Calculated properties

We ran r2SCAN-D4/SMD//B3LYP-D4 on OH⁻-induced splitting of Si(OH)3-OSiF3 (SiO2 model cluster) at its Si–O bond under aqueous conditions (associative pathway, 3 additional explicit waters, etchant concentration 1 mol/L) (remark: this method missed its lab check) and found that its complexation free energy at 25 °C (reactant complex minus separated reactants) is -31.1 kJ/mol, its free energy of TS1 with respect to the isolated reactants at 25 °C (Si–O formation with 2 H transfers) is 19.8 kJ/mol, its ΔG of the adduct intermediate with respect to the separate reactants at 25 °C is -19.4 kJ/mol, its Gibbs energy of the Si–O cleavage transition state (TS2) at 25 °C measured from the reactants at infinite separation is -8.1 kJ/mol and its Gibbs free energy of the product complex relative to the separated reactants at 25 °C is -49.2 kJ/mol. We ran LC-ωPBE-D3(BJ)/SMD//B3LYP-D4 on the aqueous-phase peracetic acid oxidation of the Ge-Si bond in a GeH3-SiH3 cluster representing SiGe (oxidation in a single elementary step, 1 molar etchant, 3 more waters included explicitly) (remark: this method missed its lab check) and found that its complexation free energy at 25 °C (reactant complex minus separated reactants) is 22.6 kJ/mol, its Gibbs energy of the transition state relative to the separated reactants (Ge-O forms, Si-O forms, Ge-Si breaks, O-O breaks and H transfer, 25 °C) is 131.8 kJ/mol and its Gibbs free energy of the product complex relative to the separated reactants at 25 °C is -406.2 kJ/mol. We ran r2SCAN-D4/SMD//B3LYP-D4 on NH2O⁻-induced splitting of SiH2(GeH3)-GeH3 (SiGe model cluster) at its Si–Ge bond under aqueous conditions (associative pathway, 3 additional explicit waters, etchant concentration 1 mol/L) (remark: this method missed its lab check) and found that its complexation free energy at 25 °C (reactant complex minus separated reactants) is 24.6 kJ/mol, its G(first intermediate, adduct) − G(separated reactants) at 25 °C is 7.4 kJ/mol, its Gibbs energy of the Si–Ge cleavage transition state (TS2) at 25 °C measured from the reactants at infinite separation is 57.2 kJ/mol, its Gibbs free energy change at 25 °C from the separated reactants to the second intermediate, with the bond broken and a new group bonded to the central atom is 24.0 kJ/mol, its G_rel of TS3 (Si–O formation + H transfer, 25 °C, zero at isolated reactants) is 34.8 kJ/mol and its Gibbs free energy of the product complex relative to the separated reactants at 25 °C is -43.4 kJ/mol. We ran LC-ωPBE-D3(BJ)/SMD//B3LYP-D4 on aqueous Si-O scission with HF as the etching species (Si(OSiH3)(OH)2-OSiH3 cluster for SiO2) (no further explicit waters, etchant at 1 mol/L, associative path) (remark: this method missed its lab check) and found that its complexation free energy at 25 °C (reactant complex minus separated reactants) is 9.4 kJ/mol, its Gibbs free energy of the first transition state (Si-F bond formation and H transfer) relative to the separated reactants at 25 °C is 101.9 kJ/mol, its ΔG of the adduct intermediate with respect to the separate reactants at 25 °C is 14.1 kJ/mol, its Gibbs energy of the Si–O cleavage/H-transfer transition state TS2 at 25 °C relative to the reactants at infinite separation is 97.1 kJ/mol and its Gibbs free energy of the product complex relative to the separated reactants at 25 °C is -1.3 kJ/mol. We ran ωB97M-V/SMD//B3LYP-D4 on the aqueous Si(OSiH3)2Cl-OSiH3 + F⁻ reaction (Si–O cleavage, SiO2 cluster model) (associative pathway, 3 additional explicit waters, etchant concentration 1 mol/L) (remark: this method missed its lab check) and found that its complexation free energy at 25 °C (reactant complex minus separated reactants) is 29.5 kJ/mol, its free energy of the Si–F bond-forming transition state TS1 relative to the isolated reactants at 25 °C is 34.8 kJ/mol, its ΔG of the adduct intermediate with respect to the separate reactants at 25 °C is -2.5 kJ/mol, its Gibbs energy of the Si–O cleavage transition state (TS2) at 25 °C measured from the reactants at infinite separation is 89.0 kJ/mol and its Gibbs free energy of the product complex relative to the separated reactants at 25 °C is 11.4 kJ/mol. When aqueous Si-O scission with H3PO4 as the etching species (Si(OSiH3)2(OH)-OSiH3 cluster for SiO2) (associative pathway, 3 additional explicit waters, etchant concentration 1 mol/L) is calculated with LC-ωPBE-D3(BJ)/SMD//B3LYP-D4 (remark: this method missed its lab check), the complexation free energy at 25 °C (reactant complex minus separated reactants) is 24.0 kJ/mol, the ΔG of the adduct intermediate with respect to the separate reactants at 25 °C is 70.8 kJ/mol, the Gibbs energy of the Si–O cleavage transition state (TS2) at 25 °C measured from the reactants at infinite separation is 75.0 kJ/mol and the Gibbs free energy of the product complex relative to the separated reactants at 25 °C is 31.7 kJ/mol. When Si–Ge bond oxidation by aqueous H2O2/HCl in the Si(GeH3)(OH)2-GeH3 cluster model of SiGe (multi-step oxidation pathway, 3 extra explicit waters, 1 mol L⁻¹ pre-associated etchant) is calculated with r2SCAN-D4/SMD//B3LYP-D4 (remark: this method missed its lab check), the complexation free energy at 25 °C (reactant complex minus separated reactants) is 5.5 kJ/mol, the Gibbs free energy of the first transition state (Si-O bond formation and H transfer) relative to the separated reactants at 25 °C is 50.6 kJ/mol, the ΔG of the adduct intermediate with respect to the separate reactants at 25 °C is 46.1 kJ/mol, the ΔG(isolated reactants → TS2) at 25 °C (Ge-O formation, Si-Ge and O-O cleavage and H transfer in TS2) is 50.8 kJ/mol and the Gibbs free energy of the product complex relative to the separated reactants at 25 °C is -466.7 kJ/mol. We ran LC-ωPBE-D3(BJ)/SMD//B3LYP-D4 on the aqueous cleavage of the Si-O bond of Si(OH)3-OH by acetic acid (associative pathway, 3 additional explicit waters, etchant concentration 1 mol/L) (remark: this method missed its lab check) and found that its complexation free energy at 25 °C (reactant complex minus separated reactants) is 18.3 kJ/mol, its Gibbs free energy of the first transition state (Si-O bond formation and H transfer) relative to the separated reactants at 25 °C is 67.0 kJ/mol, its G(first intermediate, adduct) − G(separated reactants) at 25 °C is 51.3 kJ/mol, its Gibbs free energy of the second intermediate (adduct) relative to the separated reactants at 25 °C is 51.2 kJ/mol, its Gibbs energy of the Si–O cleavage transition state (TS2) at 25 °C measured from the reactants at infinite separation is 68.1 kJ/mol and its Gibbs free energy of the product complex relative to the separated reactants at 25 °C is 33.9 kJ/mol. When the aqueous-phase peracetic acid oxidation of the Ge-Si bond in a Ge(GeH3)(SiH3)(OH)-SiH3 cluster representing SiGe (reactants plus 3 explicit H2O, etchant conc. 1 M, multistep oxidative route) is calculated with ωB97M-V/C-PCM//B3LYP-D4 (remark: this method missed its lab check), the complexation free energy at 25 °C (reactant complex minus separated reactants) is 23.0 kJ/mol, the free energy of the Si–O bond-forming transition state TS1 relative to the isolated reactants at 25 °C is 101.6 kJ/mol, the Gibbs free energy change from the isolated reactants to the first intermediate, in which the bond remains intact, at 25 °C is 81.8 kJ/mol, the Gibbs energy of the second intermediate relative to the separated reactants (with the bond whole, 25 °C) is 59.3 kJ/mol, the Gibbs energy of the third transition state relative to the separated reactants (Ge-O forms, Ge-Si breaks and O-O breaks, 25 °C) is 73.2 kJ/mol and the Gibbs free energy of the product complex relative to the separated reactants at 25 °C is -428.1 kJ/mol. When H2PO4⁻-induced splitting of Si(OSiH3)(OH)2-OSiH3 (SiO2 model cluster) at its Si–O bond under aqueous conditions (associative pathway, 3 additional explicit waters, etchant concentration 1 mol/L) is calculated with PBE0-D3(BJ)/SMD//B3LYP-D4 (remark: this method missed its lab check), the complexation free energy at 25 °C (reactant complex minus separated reactants) is 5.9 kJ/mol, the free energy of the Si–O bond-forming transition state TS1 relative to the isolated reactants at 25 °C is 47.9 kJ/mol, the ΔG of the adduct intermediate with respect to the separate reactants at 25 °C is 36.3 kJ/mol, the Gibbs energy of the Si–O cleavage/H-transfer transition state TS2 at 25 °C relative to the reactants at infinite separation is 53.9 kJ/mol and the Gibbs free energy of the product complex relative to the separated reactants at 25 °C is 5.7 kJ/mol. We ran r2SCAN-D4/SMD//B3LYP-D4 on the aqueous cleavage of the Si-O bond of Si(OH)2F-OSi(OH)3 (a cluster model of SiO2) by HCl (3 further explicit waters, etchant at 1 mol/L, its parts already together, associative path) (remark: this method missed its lab check) and found that its complexation free energy at 25 °C (reactant complex minus separated reactants) is -5.5 kJ/mol, its ΔG of the adduct intermediate with respect to the separate reactants at 25 °C is 74.6 kJ/mol, its Gibbs energy of the Si–O cleavage transition state (TS2) at 25 °C measured from the reactants at infinite separation is 85.9 kJ/mol and its Gibbs free energy of the product complex relative to the separated reactants at 25 °C is 59.1 kJ/mol. We ran ωB97M-V/SMD//B3LYP-D4 on aqueous Si-O scission with HCl as the etching species (Si(OSiH3)2F-OSiH3 cluster for SiO2) (with 3 extra water molecules treated explicitly, 1 mol L⁻¹ preassembled etchant, via an associative pathway) (remark: this method missed its lab check) and found that its complexation free energy at 25 °C (reactant complex minus separated reactants) is 22.5 kJ/mol, its ΔG of the adduct intermediate with respect to the separate reactants at 25 °C is 76.4 kJ/mol, its Gibbs energy of the Si–O cleavage/H-transfer transition state TS2 at 25 °C relative to the reactants at infinite separation is 87.9 kJ/mol and its Gibbs free energy of the product complex relative to the separated reactants at 25 °C is 77.5 kJ/mol. We ran PBE0-D3(BJ)/SMD//B3LYP-D4 on the aqueous oxidation of the In-As bond of In(OH)2(H2O)-AsH2 (a cluster model of InAs) by HO2⁻ (3 further explicit waters, etchant at 1 mol/L, multistep oxidation) (remark: this method missed its lab check; includes the metal's uptake of water; the metal may hold too few waters) and found that its complexation free energy at 25 °C (reactant complex minus separated reactants) is -42.2 kJ/mol, its Gibbs energy of the first transition state relative to the separated reactants (As-O forms and O-O breaks, 25 °C) is 51.5 kJ/mol, its Gibbs energy of the intermediate relative to the separated reactants (with the bond whole and no new group other than water on the metal after the oxidant has split, 25 °C) is -270.6 kJ/mol, its Gibbs energy of the In–As cleavage transition state (TS2) at 25 °C measured from the reactants at infinite separation is -259.0 kJ/mol and its Gibbs free energy of the product complex relative to the separated reactants at 25 °C is -293.1 kJ/mol. We ran LC-ωPBE-D3(BJ)/SMD//B3LYP-D4 on the aqueous cleavage of the Sn-O bond of Sn(OH)3-OIn(OH)2(H2O) (a cluster model of an oxide of In, Ga, Zn or Sn, such as IGZO or ITO) by HF with H3O⁺ (3 additional explicit water molecules, 1 M preassociated etchant, incoming ligand binds to the metal first) (remark: this method missed its lab check; includes the metal's uptake of water; the metal may hold too few waters; forms with a further bridge, which can be much lower, were left out) and found that its complexation free energy at 25 °C (reactant complex minus separated reactants) is -143.2 kJ/mol, its free energy of the Sn–F bond-forming transition state TS1 relative to the isolated reactants at 25 °C is -119.1 kJ/mol, its Gibbs free energy of the intermediate (bond intact, new non-water ligand on the metal) relative to the separated reactants at 25 °C is -177.1 kJ/mol, its Gibbs energy of the Sn–O cleavage transition state (TS2) at 25 °C measured from the reactants at infinite separation is -121.5 kJ/mol and its Gibbs free energy of the product complex relative to the separated reactants at 25 °C is -130.5 kJ/mol. We ran ωB97M-V/C-PCM//B3LYP-D4 on OH⁻-induced splitting of WO2(OH)-OWO2OH (WO3 model cluster) at its W–O bond under aqueous conditions (no further explicit waters, etchant at 1 mol/L, hydrolysis) (remark: this method missed its lab check; includes the metal's uptake of water; the metal may hold too few waters; with so few waters the separated reactants lie too high, so the etchant seems too reactive; forms with a further bridge, which can be much lower, were left out) and found that its complexation free energy at 25 °C (reactant complex minus separated reactants) is -185.9 kJ/mol, its free energy barrier to W–O bond breaking measured from the isolated reactants at 25 °C is -181.3 kJ/mol and its Gibbs free energy of the product complex relative to the separated reactants at 25 °C is -162.7 kJ/mol. When the aqueous cleavage of the Si-Ge bond of SiH2(GeH3)-GeH3 (a cluster model of SiGe) by HF with H3O⁺ (3 further explicit waters, etchant at 1 mol/L, its parts already together, direct path with no adduct) is calculated with LC-ωPBE-D3(BJ)/SMD//B3LYP-D4 (remark: this method missed its lab check), the complexation free energy at 25 °C (reactant complex minus separated reactants) is 25.4 kJ/mol, the free energy of activation for Si–F bond formation with Si–Ge bond cleavage and 3 hydrogen transfers at 25 °C, measured from the isolated reactants is 140.3 kJ/mol and the Gibbs free energy of the product complex relative to the separated reactants at 25 °C is -29.4 kJ/mol. We ran LC-ωPBE-D3(BJ)/SMD//B3LYP-D4 on the aqueous cleavage of the Ti-N bond of Ti(OOH)(OH)2-NHTi(OH)3 (a cluster model of titanium nitride in peroxide) by HF with H3O⁺ (3 additional explicit water molecules, 1 M preassociated etchant, incoming ligand binds to the metal first) (remark: this method missed its lab check; includes the metal's uptake of water; the metal may hold too few waters; forms with a further bridge, which can be much lower, were left out) and found that its complexation free energy at 25 °C (reactant complex minus separated reactants) is -11.2 kJ/mol, its Gibbs free energy of the first transition state (Ti-F bond formation and H transfer) relative to the separated reactants at 25 °C is 8.4 kJ/mol, its Gibbs free energy of the intermediate (bond intact, new non-water ligand on the metal) relative to the separated reactants at 25 °C is -50.7 kJ/mol and its Gibbs free energy of the product complex relative to the separated reactants at 25 °C is -90.0 kJ/mol. When the aqueous oxidation of the Si-Si bond of SiH(OSiH3)(SiH3)-SiH3 (a cluster model of silicon's native oxide) by H2O2 (reactants plus 3 explicit H2O, etchant conc. 1 M, multistep oxidative route) is calculated with LC-ωPBE-D3(BJ)/SMD//B3LYP-D4 (remark: this method missed its lab check), the complexation free energy at 25 °C (reactant complex minus separated reactants) is 29.6 kJ/mol, the ΔG of the adduct intermediate with respect to the separate reactants at 25 °C is 78.5 kJ/mol, the ΔG‡ of TS2 measured from the separated reactants at 25 °C (Si–O formation with Si–Si and O–O scission and 2 H transfers) is 103.3 kJ/mol and the Gibbs free energy of the product complex relative to the separated reactants at 25 °C is -486.1 kJ/mol. When the aqueous cleavage of the Si-N bond of Si(NH2)2(OH)-NH2 (a cluster model of silicon nitride) by HF2⁻ (3 further explicit waters, etchant at 1 mol/L, associative path) is calculated with DLPNO-CCSD(T)/CBS//B3LYP-D4 plus ωB97M-V/SMD solvation (remark: this method missed its lab check), the complexation free energy at 25 °C (reactant complex minus separated reactants) is 18.5 kJ/mol, the free energy of the Si–F bond-forming transition state TS1 relative to the isolated reactants at 25 °C is 40.4 kJ/mol, the G(first intermediate, adduct) − G(separated reactants) at 25 °C is -21.4 kJ/mol, the Gibbs free energy of the second intermediate (adduct) relative to the separated reactants at 25 °C is -33.8 kJ/mol, the Gibbs energy of the Si–N cleavage transition state (TS2) at 25 °C measured from the reactants at infinite separation is -20.3 kJ/mol and the Gibbs free energy of the product complex relative to the separated reactants at 25 °C is -24.3 kJ/mol. We ran r2SCAN-D4/SMD//B3LYP-D4 on the aqueous cleavage of the Si-N bond of SiF3-N(SiH3)2 (a cluster model of silicon nitride) by water (helped by NH4⁺) (associative pathway, 3 additional explicit waters, etchant concentration 1 mol/L) (remark: this method missed its lab check) and found that its complexation free energy at 25 °C (reactant complex minus separated reactants) is 29.0 kJ/mol, its free energy of the Si–O bond-forming transition state TS1 relative to the isolated reactants at 25 °C is 38.5 kJ/mol, its G(first intermediate, adduct) − G(separated reactants) at 25 °C is 11.8 kJ/mol, its Gibbs free energy of the second intermediate (adduct) relative to the separated reactants at 25 °C is 9.2 kJ/mol, its free energy of the third activated complex (H transfer) relative to the sum of the individual reactant free energies at 25 °C is 29.0 kJ/mol and its Gibbs energy ΔG at 25 °C of the third intermediate (an adduct) referenced to infinitely separated reactants is 12.3 kJ/mol. We ran DLPNO-CCSD(T)/CBS//B3LYP-D4 plus ωB97M-V/SMD solvation on the aqueous cleavage of the Zr-N bond of Zr(OH)3-NH2 (a cluster model of the oxidised surface of a nitride of Zr) by HF (3 further explicit waters, etchant at 1 mol/L, a path on which the metal first binds the new group) (remark: this method missed its lab check; includes the metal's uptake of water; the metal may hold too few waters) and found that its complexation free energy at 25 °C (reactant complex minus separated reactants) is -87.8 kJ/mol, its free energy of the Zr–F bond-forming transition state TS1 relative to the isolated reactants at 25 °C is -48.2 kJ/mol, its Gibbs free energy of the intermediate (bond intact, new non-water ligand on the metal) relative to the separated reactants at 25 °C is -127.3 kJ/mol, its Gibbs energy of the Zr–N cleavage transition state (TS2) at 25 °C measured from the reactants at infinite separation is -75.1 kJ/mol and its Gibbs free energy of the product complex relative to the separated reactants at 25 °C is -114.1 kJ/mol. When the reaction of the F⁻ ion with SiH(SiH3)2-H (a cluster model of Si) in water that breaks the Si-H bond (associative pathway, 3 additional explicit waters, etchant concentration 1 mol/L) is calculated with r2SCAN-D4/SMD//B3LYP-D4 (remark: this method missed its lab check), the complexation free energy at 25 °C (reactant complex minus separated reactants) is 33.9 kJ/mol, the free energy of the Si–F bond-forming transition state TS1 relative to the isolated reactants at 25 °C is 68.2 kJ/mol, the ΔG of the adduct intermediate with respect to the separate reactants at 25 °C is 55.8 kJ/mol, the Gibbs free energy of TS2 (Si–H bond cleavage with H transfer) relative to the separated reactants at 25 °C is 100.6 kJ/mol and the Gibbs free energy of the product complex relative to the separated reactants at 25 °C is -5.5 kJ/mol. When Si–H bond cleavage in SiF3-H by HF2⁻ in aqueous solution (associative pathway, 3 additional explicit waters, etchant concentration 1 mol/L) is calculated with ωB97M-V/C-PCM//B3LYP-D4 (remark: this method missed its lab check), the complexation free energy at 25 °C (reactant complex minus separated reactants) is 35.4 kJ/mol, the G(first intermediate, adduct) − G(separated reactants) at 25 °C is -19.8 kJ/mol, the relative Gibbs energy of TS2 at 25 °C (forming Si–F bond, 2 H transfers, separated reactants = 0) is -0.8 kJ/mol, the Gibbs free energy of the second intermediate (adduct) relative to the separated reactants at 25 °C is -2.6 kJ/mol, the Gibbs energy of the third transition state relative to the separated reactants (Si-H breaks and H transfer, 25 °C) is 6.7 kJ/mol and the Gibbs free energy of the product complex relative to the separated reactants at 25 °C is -140.4 kJ/mol. We ran LC-ωPBE-D3(BJ)/SMD//B3LYP-D4 on the aqueous cleavage of the Si-N bond of SiF-NH at a corner of the cage Si4(NH)6, whose other corners bear H (a cluster model of silicon nitride) by HF2⁻ (3 further explicit waters, etchant at 1 mol/L, associative path) (remark: this method missed its lab check) and found that its complexation free energy at 25 °C (reactant complex minus separated reactants) is 24.1 kJ/mol, its Gibbs free energy of the first transition state (Si-F bond formation and H transfer) relative to the separated reactants at 25 °C is 35.5 kJ/mol, its G(first intermediate, adduct) − G(separated reactants) at 25 °C is -25.8 kJ/mol, its Gibbs free energy of the second intermediate (adduct) relative to the separated reactants at 25 °C is -27.8 kJ/mol, its Gibbs energy of the Si–N cleavage transition state (TS2) at 25 °C measured from the reactants at infinite separation is -19.8 kJ/mol and its Gibbs free energy of the product complex relative to the separated reactants at 25 °C is -97.9 kJ/mol.